r2SCAN+rVV10 run on unsupported (010) nanosheet comprising 6 cationic layers of antipolar Pbca-HfO₂, indexed in a 10.0 × 5.2 × 5.0 Å basis, double-sided HF adsorption, 2 per side per 50 Å² cell (remark: not checked against measurements; the bare film is only metastable; sensitive to the arrangement of H) finished: ionisation potential shift relative to the clean slab (measured from the bulk valence band maximum, averaged over the two faces) = -1.43 eV
one-shot HSE06 on r2SCAN+rVV10 orbitals and geometries run on vacuum-separated Hf₀.₅Zr₀.₅O₂ (011) slab containing 8 cation planes and constructed from the nonpolar orthorhombic structure (space group Pbcn), indices based on a 4.9 × 5.7 × 5.2 Å unit cell, layered Hf/Zr ordering, 3 adsorbed H₂O per face, 38 Å² surface cell (remark: not checked against measurements; sensitive to the arrangement of H) finished: ionisation potential shift relative to the clean slab (measured from the bulk valence band maximum, averaged over the two faces) = -1.23 eV